crystal; case; functional; remark; result
(001) silicon with HfO2 over an interlayer of SiO2; "O atom (bonded to 2 Si at 1.61 to 1.65 Å with an angle of 148°; 2.2 Å from the defect's centre; 1.1 Å into the amorphous SiO2 from the Si/SiO2 interface at the channel's upper face) at an O vacancy (charge 0; 0.1 Å into the amorphous SiO2 from the Si/SiO2 interface at the channel's upper face) in a stack"; PBEsol ΔSCF on HSE06 geometries; "atoms' shifts narrowly missed their lab check; one small model of the interface"; "O 1s binding energy shift with respect to the average peak position within the amorphous SiO2 on top of the channel without the defect -0.59 eV; ground-state part of the O 1s core-level binding-energy shift vs. the average line in defect-free a-SiO2 on the channel's upper face 0.03 eV; final-state (screening) part of the O 1s shift relative to the mean line inside the amorphous SiO2 on the channel's upper face without the defect -0.62 eV"
hydroxylated m-ZrO2(-111) slab with 4.5 bridge-bonded OH per nm² of surface; O atom (bonded to C and Si, and to Zr of the surface) of intact adsorbed SiMe3(OMe), adsorbed at an areal density of 0.75/nm²; r2SCAN ΔSCF on r2SCAN+rVV10 geometries; "not checked against measurements; a bond of the surface opens"; "core-level O 1s binding-energy shift (relative to O bonded to C and Si in gaseous SiMe3(OMe)) -0.06 eV; initial-state part of the O 1s shift (relative to O bonded to C and Si in gaseous SiMe3(OMe)) 1.45 eV; final-state (screening) part of the O 1s shift (relative to O bonded to C and Si in gaseous SiMe3(OMe)) -1.51 eV"
SiO2 on 3C-SiC(001); "O atom (bonded to 2 Si at 1.60 to 1.63 Å with an angle of 120°; at the interface) in a stack"; r2SCAN ΔSCF on HSE06 geometries; "atoms' shifts narrowly missed their lab check; one small model of the interface"; oxygen 1s binding energy minus its average over the interior of the amorphous SiO2 layer -0.83 eV
metal-insulator-metal structure with Pt(111) electrodes and an amorphous Al2O3 dielectric; "O atom (bonded to 2 Al at 1.74 to 1.75 Å and 1 Pt at 2.07 Å; 1.9 Å into the amorphous Al2O3 from the electrode's outer plane) in a stack"; r2SCAN ΔSCF; "atoms' shifts narrowly missed their lab check; one small model of the interface; the shift's zero is unsure by a few tenths of an eV"; O 1s XPS chemical shift referenced to the average binding energy of amorphous Al2O3 sites 3 to 5.5 Å from the metal -0.98 eV